First-principles data

Q: What does HSE06 ΔSCF on r²SCAN geometries give for a Zn atom (neighbours O at 1.92, 1.92, 1.97 and 2.07 Å; nearest metal Zn at 2.92 Å) in a-InGaZnO4 at a low density of 5.24 g/cm³ (melt-quench model no. 5, without defects) (remark: not checked against measurements; a learned potential made the glass)?
A: The ΔBE(Zn 2p) relative to the Zn mean in the defect-free film is -0.26 eV.

Q: What does DD-r²SCAN give for the P_{Si}–H_{i} pair in β-Si3N4 (P6_3/m) (total spin moment of 0 μB in the 0 charge state and 1 μB in the -1 charge state) (remark: it has rearranged away from the named sites; one charge is never the lowest (negative U); the carrier changes its orbital on the way; such barriers missed their lab check, and real ones can be far lower)?
A: The Marcus barrier for electron capture in charge state 0 is 0.00 eV and the nonradiative hole capture barrier in the Marcus approximation, charge state -1 before capture is 1.11 eV.